First-principles data

A substitutional Bi impurity at the Ge site (site 4 of 5) in SnGe₅ (P6₃mc, hexagonal) (1 in 40) was studied in GGA-PBEsol (remark: doubtful), where its substitutional energy equals 0.77 eV.

Within MACE-MPA-0 (machine-learned potential), In substituting for Al (site 1 of 3) in Pt2NiAl3 (R3m) (1 in 12) is found to have a substitutional energy of 1.16 eV.

Within GGA-PBEsol, a substitutional Zn impurity at the Ag site in AgAlSe₂ (P-4m2, tetragonal) (1 in 8) is found to have a substitutional energy of 0.37 eV.

Within MS1, a substitutional Te impurity at the Ge site in thortveitite-type Sc₂Ge₂O₇ (1 in 6) (remark: doubtful: it includes the strain energy of another functional's geometry) is found to have a substitutional energy of 3.90 eV.

Within r²SCAN, a substitutional W impurity at the Zr site (site 1 of 2) in ordered Hf₀.₂Zr₀.₈C (C2/m, monoclinic) (1 in 12) (remark: doubtful) is found to have a substitutional energy of 1.96 eV.

Within r2SCAN+rVV10, Bi substituting for Sn (next to 3 S and 3 Se) in NbSn4S8Se2 (P-3m1) (1 in 16) is found to have a substitutional energy of 1.40 eV.

N substituting for S in Sc5Sb3S (P-31m) (1 in 6) was studied in HSE, where its substitutional energy equals 0.82 eV.

Cu substituting for Mg in MgCd3S4 (P3m1) (1 in 4) was studied in r²SCAN, where its substitutional energy equals 3.62 eV.